Simulation summary

compound & space group & system & functional & remark & pair binding energy for Fermi level at the host's own trapped hole's level (positive = bound) [eV] \\
\hline
monoclinic HfO2 & P21/c & Ca on Hf's site next to N on O's site & HSE06 & the host may rearrange around Ca_Hf–N_O(+5); Ca_Hf–N_O(+5) may not be converged; the host may rearrange around Ca_Hf(0); the host may rearrange around N_O(+6); N_O(+6) may not be converged & 1.40 \\